Simulation summary

crystal; system; method; remark; B–O distance in the transition state, breaking bond [Å]; imaginary frequency of the transition state (magnitude, rigid slab) [cm^-1]; net charge on the adsorbate at the saddle point (Bader partitioning) [e]; zero-point vibrational energy correction to the forward reaction barrier [eV]
on Mo(111), the step BHOC(CH₃)(CHC(CH₃)(O))(a) → acac(a) + BH(a); acac: acetylacetonate; rev-vdW-DF2; the barrier may be too low, as DFT didn't follow the whole path; 2.18; 111; -1.83; -0.02